PET-OMat-S (machine-learned potential) run on A15 AuNb3, +1.5% uniaxial strain along [001], other dimensions held finished: total energy per atom referenced to zero strain = 3.349 meV per atom, σ_uniaxial (tensile > 0) = 3.942 GPa
r2SCAN+rVV10 run on Cu2Ni5Ti (I4/mmm), -0.8% biaxial strain in the (001) plane finished: total energy per atom referenced to zero strain = 0.857 meV per atom, ⟨σ∥⟩ (tension positive) = -1.537 GPa
PET-OMat-S+D3(BJ) (machine-learned potential) run on MoSrS4 (I4_1/amd), +3% biaxial strain in the (001) plane finished: total energy per atom referenced to zero strain = 8.484 meV per atom, ⟨σ∥⟩ (tension positive) = 1.491 GPa
rev-vdW-DF2 run on GaIn5Se6 (Cm), +2% biaxial strain in the (001) plane, other dimensions held finished: total energy per atom referenced to zero strain = 5.679 meV per atom, ⟨σ∥⟩ (tension positive) = 1.550 GPa
MACE-MPA-0+D3(BJ) (machine-learned potential) run on Ga2SiSe (I-42d), +4.5% shear strain between [100] and [001] finished: total energy per atom referenced to zero strain = 4.056 meV per atom, shear component of the stress tensor = 1.268 GPa
MACE-MPA-0 (machine-learned potential) run on Cu6SiGe (Pmm2), -3% uniaxial strain along [100], other dimensions held finished: total energy per atom referenced to zero strain = 7.481 meV per atom, σ_uniaxial (tensile > 0) = -6.820 GPa
MACE-MPA-0 (machine-learned potential) run on Pd4CaO8 (R-3m), +3% biaxial strain in the (0001) plane finished: total energy per atom referenced to zero strain = 19.49 meV per atom, ⟨σ∥⟩ (tension positive) = 7.103 GPa
SevenNet-0 (machine-learned potential) run on Mg4RbSb3 (P4/mmm), -1% uniaxial strain along [001] finished: total energy per atom referenced to zero strain = 0.211 meV per atom, σ_uniaxial (tensile > 0) = -0.211 GPa
r2SCAN run on ordered Ga0.6Al0.4P0.4Sb0.6 (I-4m2), +3% shear strain between [110] and [001] finished: total energy per atom referenced to zero strain = 3.493 meV per atom, shear component of the stress tensor = 1.477 GPa
CHGNet 0.3.0 (machine-learned potential) run on VNiO4 (Imma), -1.2% biaxial strain in the (001) plane finished: total energy per atom referenced to zero strain = 2.458 meV per atom, ⟨σ∥⟩ (tension positive) = -3.166 GPa
EAM (force field) run on B2 FeCo, +1.5% biaxial strain in the (110) plane finished: total energy per atom referenced to zero strain = 5.356 meV per atom, ⟨σ∥⟩ (tension positive) = 4.848 GPa
PET-OMAD-S (machine-learned potential) run on silica (Ia-3d), +0.75% biaxial strain in the (111) plane finished: total energy per atom referenced to zero strain = 0.764 meV per atom, ⟨σ∥⟩ (tension positive) = 0.958 GPa